Simulation summary

rhombohedral LaAlO3 in R-3c, interstitial H, charge -1, Ci symmetry by PBEsol at r²SCAN's lattice => mean H–La distance over 2 neighbors of the defect H atom in a 80-site cell with one k-point 1.949 angstrom